Simulation summary

r2SCAN meta-GGA run on a-InZnO (In:Zn = 5:1), Zn atom (bonded to 3 O; to 4 O without the defect; 3.83 Å from the defect) at interstitial H (charge -1; as a hydroxyl; nearest metals Zn at 2.4 Å, In at 2.6 Å, In at 2.6 Å, In at 2.7 Å and In at 2.9 Å) (remark: such values missed their lab check; a learned potential made the glass; metals trap two of the electrons, and in HSE06 such forms are almost never as stable as charge +1; includes a lasting rearrangement of the glass) finished: nuclear quadrupole coupling constant C_Q of ⁶⁷Zn = -15.5 MHz, electric-field-gradient (EFG) asymmetry η = 0.19
HSE06 on r²SCAN geometries run on amorphous In-Zn oxide (In:Zn = 1:5), Zn atom (bonded to 4 O; 3.86 Å from the defect) at an O vacancy (charge +2; the missing O was bonded to 4 Zn; nearest metals Zn at 1.9 Å, Zn at 2.0 Å, Zn at 2.1 Å, Zn at 2.9 Å and Zn at 3.3 Å) (remark: such values missed their lab check; a learned potential made the glass) finished: nuclear quadrupole coupling constant C_Q of ⁶⁷Zn = 24.3 MHz
r2SCAN meta-GGA run on amorphous InGaZnO4 (cooled at 270 K/ps), Zn atom (bonded to 4 O and 1 H; to 4 O without the defect; 2.21 Å from the defect) at an O vacancy holding one H (charge -1; as H on metal; the missing O was bonded to 1 In, 1 Ga and 2 Zn; nearest metals Ga at 1.7 Å, Zn at 1.9 Å, In at 2.1 Å, Zn at 2.2 Å and Zn at 3.4 Å) (remark: such values missed their lab check; a learned potential made the glass; metals trap two of the electrons, and in HSE06 such forms are almost never as stable as charge +1) finished: nuclear quadrupole coupling constant C_Q of ⁶⁷Zn = 20.0 MHz, electric-field-gradient (EFG) asymmetry η = 0.23
LAK on r²SCAN geometries run on amorphous In-Ga-Zn-O (In:Ga:Zn = 1:1:2), Zn atom (bonded to 5 O; 3.77 Å from the defect) at interstitial H (charge -1; as H on metal; nearest metals Ga at 1.7 Å, Zn at 1.8 Å, Zn at 2.3 Å, Ga at 2.4 Å and Ga at 3.5 Å) (remark: such values missed their lab check; a learned potential made the glass; usually not the lowest form at this charge) finished: nuclear quadrupole coupling constant C_Q of ⁶⁷Zn = 25.4 MHz
HSE06 on r²SCAN geometries run on a-GaZnO (Ga:Zn = 1:5), Zn atom (bonded to 4 O at 1.91 to 2.11 Å), defect-free, quenched sample 7 (remark: such values missed their lab check; a learned potential made the glass) finished: nuclear quadrupole coupling constant C_Q of ⁶⁷Zn = 39.5 MHz
r2SCAN meta-GGA run on amorphous Ga-Zn oxide (Ga:Zn = 1:2), Zn atom (bonded to 4 O at 1.90 to 2.02 Å), defect-free, quenched sample 4 (remark: such values missed their lab check; a learned potential made the glass) finished: nuclear quadrupole coupling constant C_Q of ⁶⁷Zn = 28.2 MHz, electric-field-gradient (EFG) asymmetry η = 0.38
r2SCAN meta-GGA run on a-InZnO (In:Zn = 1:3), Zn atom (bonded to 3 O and 1 H; to 4 O without the defect; 1.80 Å from the defect) at an O vacancy holding two H (charge +2; as one H on metal and a hydroxyl; the missing O was bonded to 4 Zn; nearest metals Zn at 1.9 Å, Zn at 1.9 Å, Zn at 2.1 Å, Zn at 3.2 Å and Zn at 3.4 Å) (remark: such values missed their lab check; a learned potential made the glass) finished: nuclear quadrupole coupling constant C_Q of ⁶⁷Zn = -18.8 MHz, electric-field-gradient (EFG) asymmetry η = 0.62
LAK on r²SCAN geometries run on amorphous In-Ga-Zn-O (In:Ga:Zn = 1:3:2), Zn atom (bonded to 4 O; 3.26 Å from the defect) at an O vacancy holding one H (charge -1; as H on metal; the missing O was bonded to 2 Ga and 2 Zn; nearest metals Ga at 1.8 Å, Zn at 2.2 Å, Ga at 2.4 Å, Zn at 3.3 Å and Ga at 3.6 Å) (remark: such values missed their lab check; a learned potential made the glass; metals trap two of the electrons, and in HSE06 such forms are almost never as stable as charge +1) finished: nuclear quadrupole coupling constant C_Q of ⁶⁷Zn = 11.8 MHz
r2SCAN meta-GGA run on amorphous In-Ga-Zn-O (In:Ga:Zn = 2:1:3), Zn atom (bonded to 4 O at 1.90 to 2.05 Å), defect-free, quenched sample 6 (remark: such values missed their lab check; a learned potential made the glass) finished: nuclear quadrupole coupling constant C_Q of ⁶⁷Zn = -20.5 MHz, electric-field-gradient (EFG) asymmetry η = 0.48
HSE06 on r²SCAN geometries run on amorphous In-Zn oxide (In:Zn = 1:2), Zn atom (bonded to 4 O at 1.92 to 2.19 Å), defect-free, quenched sample 6 (remark: such values missed their lab check; a learned potential made the glass) finished: nuclear quadrupole coupling constant C_Q of ⁶⁷Zn = -23.0 MHz
LAK on r²SCAN geometries run on a-InZnO (In:Zn = 2:1), Zn atom (bonded to 4 O; 3.38 Å from the defect) at interstitial H (charge -1; as a hydroxyl; nearest metals In at 2.2 Å, In at 2.5 Å, Zn at 2.5 Å, In at 2.9 Å and Zn at 3.2 Å) (remark: such values missed their lab check; a learned potential made the glass; it may ionize in a larger cell; metals trap two of the electrons, and in HSE06 such forms are almost never as stable as charge +1) finished: nuclear quadrupole coupling constant C_Q of ⁶⁷Zn = 21.8 MHz
r2SCAN meta-GGA run on a-GaZnO (Ga:Zn = 2:1), Zn atom (bonded to 4 O; 3.81 Å from the defect) at an O vacancy (charge 0; the missing O was bonded to 2 Ga and 1 Zn; nearest metals Ga at 1.7 Å, Zn at 1.7 Å, Ga at 2.4 Å, Ga at 3.2 Å and Ga at 3.5 Å) (remark: such values missed their lab check; a learned potential made the glass) finished: nuclear quadrupole coupling constant C_Q of ⁶⁷Zn = 16.8 MHz, electric-field-gradient (EFG) asymmetry η = 0.16
LAK on r²SCAN geometries run on amorphous In-Ga-Zn-O (In:Ga:Zn = 1:2:1), Zn atom (bonded to 4 O; 3.43 Å from the defect) at interstitial H (charge +1; as a hydroxyl; nearest metals Zn at 2.3 Å, In at 2.4 Å, Ga at 2.6 Å, In at 2.6 Å and Ga at 2.8 Å) (remark: such values missed their lab check; a learned potential made the glass) finished: nuclear quadrupole coupling constant C_Q of ⁶⁷Zn = 24.4 MHz
HSE06 on r²SCAN geometries run on amorphous In-Ga-Zn-O (In:Ga:Zn = 1:3:6), Zn atom (bonded to 4 O; 3.87 Å from the defect) at an O vacancy (charge +2; the missing O was bonded to 1 Ga and 3 Zn; nearest metals Zn at 2.3 Å, Zn at 2.5 Å, Zn at 2.6 Å, Ga at 2.8 Å and Zn at 3.2 Å) (remark: such values missed their lab check; a learned potential made the glass; includes a lasting rearrangement of the glass) finished: nuclear quadrupole coupling constant C_Q of ⁶⁷Zn = -19.4 MHz
LAK on r²SCAN geometries run on amorphous In-Ga-Zn-O (In:Ga:Zn = 5:1:6), Zn atom (bonded to 4 O; to 5 O without the defect; 3.87 Å from the defect) at an O vacancy holding one H (charge +1; as H on metal; the missing O was bonded to 2 In and 2 Zn; nearest metals Zn at 2.0 Å, In at 2.1 Å, In at 2.1 Å, Ga at 3.7 Å and Ga at 3.7 Å) (remark: such values missed their lab check; a learned potential made the glass; includes a lasting rearrangement of the glass) finished: nuclear quadrupole coupling constant C_Q of ⁶⁷Zn = 26.0 MHz
HSE06 on r²SCAN geometries run on amorphous In-Ga-Zn oxide (In:Ga:Zn = 1:1:4), Zn atom (bonded to 4 O at 1.95 to 2.07 Å), defect-free, quenched sample 5 (remark: such values missed their lab check; a learned potential made the glass; the sign means little, as η is near 1) finished: nuclear quadrupole coupling constant C_Q of ⁶⁷Zn = -16.1 MHz
r2SCAN meta-GGA run on amorphous In-Ga-Zn-O (In:Ga:Zn = 5:1:3), Zn atom (bonded to 4 O at 1.91 to 2.12 Å), defect-free, quenched sample 6 (remark: such values missed their lab check; a learned potential made the glass) finished: nuclear quadrupole coupling constant C_Q of ⁶⁷Zn = 25.8 MHz, electric-field-gradient (EFG) asymmetry η = 0.23
LAK on r²SCAN geometries run on amorphous Ga-Zn oxide (Ga:Zn = 1:1), Zn atom (bonded to 4 O; 3.06 Å from the defect) at interstitial H (charge -1; as a hydroxyl; nearest metals Zn at 2.4 Å, Ga at 2.5 Å, Ga at 2.6 Å, Zn at 2.6 Å and Ga at 2.9 Å) (remark: such values missed their lab check; a learned potential made the glass; metals trap two of the electrons) finished: nuclear quadrupole coupling constant C_Q of ⁶⁷Zn = 17.0 MHz